Q: What does PET-OMat-S (machine-learned potential) give for HoKSe2 (R-3m)?
A: The heat of formation is -1.76 eV atom⁻¹.

Q: What does DFT (LDA) give for Sn$_{4}$Ge$_{2}$S$_{3}$Te$_{3}$ (No. 156) (remark: doubtful: the gap is so narrow that the bands may be crossed or inverted)?
A: The calculated direct band gap is 0.361 eV.

Q: What does rVV10 give for CoPdGeSi$_{3}$ (No. 160) (remark: doubtful: it includes the strain energy of another functional's geometry)?
A: The heat of formation is -0.16 eV atom⁻¹.

Q: What does DFT (r2SCAN) give for HfZr3Ni2Ge2Si2 (Cm) (at 5 GPa)?
A: The calculated energy gap is 0.00 eV.

Task: estimate the DD-r2SCANH result for SrCa$_{2}$MoN$_{4}$ (No. 31) (2 GPa).
Answer: calculated direct band gap 4.326 eV

Task: estimate the r2SCAN+rVV10 result for CoPtBr$_{6}$ (No. 12) (magnetic ordering: ferromagnetic).
Answer: maximum site-projected spin moment 2.569 Bohr magnetons

Q: What does DFT (PBEsol) give for BaNiO3 (P63mc)?
A: The harmonic mean of the directional hole effective masses is 2.011 m_0.

Q: What does DFT (r2SCAN) give for Ba3SrGe2O8 (Amm2)?
A: The electron effective mass m* is 0.43 m_0.

Task: estimate the DFT (PBEsol) result for YIn2Ga6 (P6/mmm).
Answer: D(E) averaged from about 0.2 eV below to about 0.2 eV above E$_{F}$ 0.399 states/eV per atom

Task: estimate the DFT (PBEsol) result for Co$_{2}$AlInO$_{8}$ (No. 2) (antiferromagnetic order between adjacent (010) planes).
Answer: mean atomic volume 9.7 Å³ per atom

Q: What does HSE06+D3 give for Zr5SSe9 (P3m1) (-3% biaxial strain in the (0001) plane, other dimensions held)?
A: The calculated energy gap is 0.49 eV.

Task: estimate the r2SCAN+D3(BJ) result for Te2O3F2 (P-1) (+1.2% uniaxial strain along [100]).
Answer: median photon energy of the optical transitions 7.402 eV, energy difference ΔE with respect to the unstrained lattice 0.072 meV atom⁻¹ and tension-positive uniaxial stress 0.398 GPa

Task: estimate the PET-MAD-S 1.6 (machine-learned potential) result for Mg$_{2}$CdZn$_{2}$Te$_{5}$ (No. 119) (remark: without LO-TO splitting).
Answer: highest phonon wavenumber at q = 0 (without LO–TO splitting) 304 cm⁻¹

Q: What does AM05 give for RbNaZnS$_{2}$ (No. 15)?
A: The calculated energy gap is 2.52 eV.

Task: estimate the hybrid DFT (HSE06) result for RuC (Immm).
Answer: D(E) averaged from about 0.2 eV below to about 0.2 eV above E$_{F}$ 0.291 states/eV per atom and average v$_{F}$ 6.993 10⁵ m/s

Task: estimate the SevenNet-0 (machine-learned potential) result for Ag$_{4}$In$_{3}$SbO$_{4}$S$_{4}$ (No. 107).
Answer: mean atomic volume 16.9 Å³ per atom

Q: What does DFT (PBEsol) give for Mn2Fe4CoNi5 (Pmm2) (+0.5% uniaxial strain along [010])?
A: The D(E) averaged from about 0.4 eV below to about 0.4 eV above E$_{F}$ is 1.154 states/eV per atom, the spin polarization near E$_{F}$ is 11.12 %, the maximum site-projected spin moment is 2.530 Bohr magnetons, the energy difference ΔE with respect to the unstrained lattice is 0.214 meV atom⁻¹ and the tension-positive uniaxial stress is 1.147 GPa.

Q: What does mBJ give for rock-salt ZnO (Fm-3m) (-1.5% uniaxial strain along [111], other dimensions held)?
A: The electron effective mass m* is 0.30 m_0.
Experiment gives unstrained ZnO (P63mc) an electron mass of 0.23 m_e (single crystal, bare mass, nearly isotropic, cyclotron resonance).

Q: What does hybrid DFT (HSE06) give for Mn$_{2}$MoN (No. 160) (remark: doubtful: it includes the strain energy of another functional's geometry)?
A: The total-energy difference E − E_P$\bar{6}$m2 is -101.2 meV atom⁻¹.

Q: What does SevenNet-0 (machine-learned potential) give for GeTiO$_{3}$ (No. 87) (remark: doubtful: it relaxed to a cell whose proportions differ from the given one's by over 8%)?
A: The heat of formation is -2.28 eV atom⁻¹.

Q: What does AM05 give for CsRbSrH4 (Cmcm)?
A: The calculated direct band gap is 2.865 eV.

Q: What does r2SCAN+rVV10 give for GeSn$_{2}$Zn$_{3}$O$_{6}$ (No. 99) (2 GPa)?
A: The volumetric strain is -5.115 %.

Q: What does OFR2 give for FeAg$_{3}$F$_{7}$ (No. 65)?
A: The net spin moment is 0.36 μB per atom.

Q: What does MACE-MPA-0 (machine-learned potential) give for Ni4Al5 (P-1)?
A: The G$_{H}$ is 51.57 GPa, the modulus of elasticity (Hill average) is 137.8 GPa, the Hill-averaged Poisson ratio is 0.336, the polycrystalline longitudinal sound velocity is 6.202 km/s, the transverse acoustic velocity v$_{T}$ in polycrystalline form is 3.081 km/s and the Debye temperature (elastic) is 442.9 K.